Calculations on one Sn interstitial in FSG (SiOF) with 7% F (charge state +2, E_F at midgap, averaged over the lowest-energy site of each cell) with DD-PBE0 on r2SCAN geometries (remark: not checked against measurements; the glass is a bond-switching model) yield a dissolution energy with respect to a free Sn atom of -0.92 eV.